Computed values

compound; symmetry; case; observed; theory; remark; IP [eV]
hexagonal diamond Si; P63/mmc; (11-20) surface, 9.5 Å film, hydrogen-capped; -; DFT-PBE; -; 4.8
SnSi₂Ge₃; Imm2; (010) surface, H-passivated thin film, t = 12.3 Å; -; DFT-PBE; -; 4.2
BaNCSCl; P21/m; (010) surface, 7.0 Å film; -; DFT-PBE; -; 5.5
B2 KCl; -; (110) surface, 10.6 Å thin film; KCl (phase not stated): ionisation energy = 8.6 eV (valence band below vacuum level, electron absorption); DFT-PBEsol; -; 5.6
SnGeSSe; Pm; free-standing 2D crystal, 4-layer stack; -; DFT (LDA); doubtful; 5.2
As₂Se₃; P2₁/c; free-standing 2D crystal, 1 ML; -; HSEsol; -; 5.8
Cd₂Hg₂SeTe₃; P3m1; (11-20) surface, 11.3 Å thin film; -; AM05; -; 5.2
Cs₂SnBrCl₅; I4mm; (100) surface, 11.1 Å thin film; -; DFT (r2SCAN); -; 7.3
K2PtS2; Immm; (010) surface, 6.9 Å film; -; HSE06@PBE; -; 4.7
Hf₂ZrTiS₈; P2/m; free-standing 2D crystal, 3-layer stack; -; PBE+D3(BJ); -; 6.2
CdS; P6₃/mmc; (11-20) surface, 7.6 Å thin film; CdS (P63mc): ionisation energy = 7.21 eV; DFT-PBE; -; 6.2
orthorhombic ZnGeN₂; -; (010) surface, 9.7 Å thin film; -; HSE06@PBE; -; 6.9
ferruccite (NaBF4); Cmcm; (001) surface, 6.9 Å film; -; DFT-PBE; -; 9.2
WSSe; P-3m1; sheet, 1 layer; -; rSCAN; doubtful; 6.0
BN; F-43m; (110) surface, 5.1 Å thin film; -; DFT-PBEsol; -; 6.5
α-LiAlO₂; -; (11-20) surface, 4.2 Å thin film; -; DFT-PBEsol; -; 5.3
SnGeS2; -; sheet; -; HSE06@PBE; -; 5.2
chalcopyrite CuTlSe₂; -; (110) surface, 8.3 Å thin film; -; hybrid DFT (HSE06); -; 5.4
BiSbSe₃; R3m; free-standing 2D crystal, 1 ML; -; PBE+D3(BJ); doubtful; 5.7
zinc blende SiGe; -; (110) surface, H-passivated thin film, t = 15.8 Å; -; hybrid DFT (HSE06); -; 4.8
B3 AlAs; -; (110) surface, 10.1 Å thin film; AlAs (F-43m): ionisation energy = 6 eV; DFT (r2SCAN); -; 5.6
3C-SiC; F-43m; (110) surface, 10.9 Å film, hydrogen-capped; -; HSE06@PBE; -; 5.7
rutile GeO₂; -; (001) surface, 4.4 Å thin film; -; PBE+D3; -; 6.9
α-CdP₂; -; (010) surface, 8.2 Å thin film; -; PBE+D3(BJ); -; 4.9
Ga₄Te₃Se; -; free-standing 2D crystal; -; DFT-PBEsol; doubtful; 5.4
InGaTe₂; P6₃mc; free-standing 2D crystal, 1 ML; -; HSE03; doubtful; 5.6
Pd₂TeS₃; -; free-standing 2D crystal; -; DFT-PBE; doubtful; 5.1
AlN; F-43m; (110) surface, 15.5 Å thin film; AlN (P63mc): ionisation energy = 9.5 eV (air-exposed epitaxial film, unchanged after sputter and anneal, synchrotron ARUPS); HSE06@PBE; -; 6.6
H₂CdO₂; -; free-standing 2D crystal; -; DFT-PBE; -; 4.2
α-SnO; -; free-standing 2D crystal, 1 ML; SnO (P4/nmm): ionisation energy = 4.65 eV (film, p-type, measured in air, photoelectron spectroscopy in air); DFT (LDA); -; 5.8
MoTe4Br; -; sheet; -; DFT (LDA); -; 5.2
Zn₂SSe; R3m; (11-20) surface, 4.0 Å thin film; -; WC; -; 6.0